{"compound": "RhSbTe", "space_group": "Pca21", "method": "HSE06", "computed least direct gap [eV]": 0.90}
{"compound": "Ag4K3O8", "space_group": "No. 65", "method": "r2SCAN", "volume [Å³ per atom]": 16.9}